formula	space group	system	method	remark	result
orthorhombic Mg5Pt6In	#71	(001) facet, 6.3-Å-thick slab	GGA-PBEsol	-	density of states within about 0.2 eV of the Fermi level 0.363 states/eV per atom
tetragonal Ru4AuAl5	#123	(110) facet, 4.3-Å-thick slab	r2SCAN meta-GGA	-	density of states within about 0.2 eV of the Fermi level 0.988 states/eV per atom
TaPd3	-	(10-10) film, about 14 Å thick ({10-10} on the underlying hexagonal axes)	r2SCAN meta-GGA	-	density of states within about 0.2 eV of the Fermi level 0.548 states/eV per atom
cubic MgScCuZn	#216	-	DFT-LDA	-	density of states within about 0.2 eV of the Fermi level 0.547 states/eV per atom; mean Fermi velocity 5.244 10⁵ m/s
WB	-	thin film exposing the (100) face, around 10 angstroms thick, outermost tungsten swapped out for iron	HSE06 hybrid DFT	-	density of states within about 0.2 eV of the Fermi level 0.257 states/eV per atom; spin polarisation near the Fermi level -5.52 %; largest spin moment on one atom 2.796 μB
tetragonal YSc4	#139	(110) facet, 4.7-Å-thick slab	DFT-LDA	-	density of states within about 0.2 eV of the Fermi level 3.127 states/eV per atom
Y3RhPd2Sn3	P-62m	(10-10) surface, 13.0 Å film	GGA-PBEsol	-	density of states within about 0.2 eV of the Fermi level 0.579 states/eV per atom
tetragonal Ti2Rh	#139	(110) facet, 4.3-Å-thick slab	GGA-PBEsol	-	density of states within about 0.2 eV of the Fermi level 1.603 states/eV per atom
rhombohedral In5N4P	#160	-	r²SCAN+D4+SOC	-	density of states within about 0.2 eV of the Fermi level 0.060 states/eV per atom
rhombohedral IrRh2In4	#166	(10-11) facet, 7.7-Å-thick slab	HSE06 hybrid DFT	-	density of states within about 0.2 eV of the Fermi level 0.447 states/eV per atom
trigonal CoPdNi4	#156	-	GGA-PBEsol	-	density of states within about 0.2 eV of the Fermi level 1.395 states/eV per atom; spin polarisation near the Fermi level -74.46 %; shear modulus (Hill average) 101.1 GPa; Young's modulus (Hill average) 263.5 GPa; elastic constant C11 391.6 GPa; elastic constant C12 155.6 GPa
RhPd	P3m1	(11-20) surface, 8.1 Å film	r²SCAN+SOC	-	density of states within about 0.2 eV of the Fermi level 1.573 states/eV per atom
monoclinic ZrTiSe2Te2	#10	free-standing 2D crystal, 1L	rVV10	-	density of states within about 0.2 eV of the Fermi level 0.322 states/eV per atom
tetragonal W5As4	#87	(110) facet, 6.8-Å-thick slab	HISS	-	density of states within about 0.2 eV of the Fermi level 0.388 states/eV per atom
hexagonal Co2Ni2InSb	#187	(11-20) facet, 8.5-Å-thick slab	HSE06 hybrid DFT	not the ground state	density of states within about 0.2 eV of the Fermi level 0.309 states/eV per atom; spin polarisation near the Fermi level -10.96 %; largest spin moment on one atom 2.071 μB
monoclinic Zr3TaSe7Te	#8	free-standing 2D crystal, 1L	MS-B86bl	-	density of states within about 0.2 eV of the Fermi level 0.347 states/eV per atom
La3AuAl3Si2	P-62m	(10-10) surface, 6.2 Å film	mBEEF	-	density of states within about 0.2 eV of the Fermi level 0.332 states/eV per atom
tetragonal CaCo2Si2N	#139	-	GGA-PBEsol	-	density of states within about 0.2 eV of the Fermi level 0.601 states/eV per atom; shear modulus (Hill average) 57.97 GPa; Young's modulus (Hill average) 154.7 GPa; elastic constant C11 180.7 GPa; elastic constant C12 130.4 GPa; elastic constant C13 122.4 GPa
monoclinic PdAg4Sn	#12	(010) facet, 6.4-Å-thick slab	r²SCAN+SOC	-	density of states within about 0.2 eV of the Fermi level 0.360 states/eV per atom
monoclinic Ni3Se4	-	-	r2SCAN meta-GGA	-	density of states within about 0.2 eV of the Fermi level 0.551 states/eV per atom
TiSi	Cmmm	(100) surface, 16.2 Å film	HSE06 hybrid DFT	doubtful	density of states within about 0.2 eV of the Fermi level 0.415 states/eV per atom
hexagonal HfAuIn	#187	(11-20) facet, 4.7-Å-thick slab	HSE06 hybrid DFT	doubtful	density of states within about 0.2 eV of the Fermi level 0.742 states/eV per atom
trigonal MnCu3Al6	#156	-	r2SCAN meta-GGA	-	density of states within about 0.2 eV of the Fermi level 0.224 states/eV per atom; spin polarisation near the Fermi level -18.28 %; largest spin moment on one atom 2.511 μB
orthorhombic TaIr	#51	(100) facet, 20.6-Å-thick slab	BLYP	-	density of states within about 0.2 eV of the Fermi level 0.673 states/eV per atom
monoclinic NiCo2Se4	#12	(010) facet, 5.3-Å-thick slab	GGA-PBEsol	-	density of states within about 0.2 eV of the Fermi level 0.668 states/eV per atom; spin polarisation near the Fermi level -22.47 %; largest spin moment on one atom 0.612 μB
monoclinic Pd8As2P	#12	(100) facet, 6.7-Å-thick slab	GGA-PBEsol	-	density of states within about 0.2 eV of the Fermi level 0.445 states/eV per atom
MgIn6Sn2	P-3m1	(10-11) surface, 8.2 Å film	mTASK	doubtful	density of states within about 0.2 eV of the Fermi level 0.339 states/eV per atom
TiRh	-	(001) film, about 8 Å thick, with Au for the outermost Rh	GGA-PBEsol	-	density of states within about 0.2 eV of the Fermi level 0.912 states/eV per atom; spin polarisation near the Fermi level -0.91 %; largest spin moment on one atom 0.434 μB
orthorhombic V5Au	#65	(100) facet, 4.4-Å-thick slab	GGA-PBEsol	-	density of states within about 0.2 eV of the Fermi level 1.309 states/eV per atom
tetragonal Fe3Pt2Ni	#123	-	DFT-LDA	-	density of states within about 0.2 eV of the Fermi level 0.730 states/eV per atom; spin polarisation near the Fermi level -46.87 %; largest spin moment on one atom 2.752 μB
Zr4NS	I41md	(100) surface, 7.9 Å film	GGA-PBEsol	-	density of states within about 0.2 eV of the Fermi level 0.975 states/eV per atom
FeCo3Pd2	P-3m1	-	HSE06 hybrid DFT	-	density of states within about 0.2 eV of the Fermi level 0.463 states/eV per atom; spin polarisation near the Fermi level -53.68 %; largest spin moment on one atom 3.245 μB